{"formula": "AgInS2", "sg": "Pna21", "case": "F on S's site, site 4a at 0.09 0.13 0.38, in the growth that favours it most", "xc": "r2SCAN with HSE06 band edges", "remark": "further charges may be stable", "ΔHf (EF = E_VBM + Eg/2) [eV]": 0.74}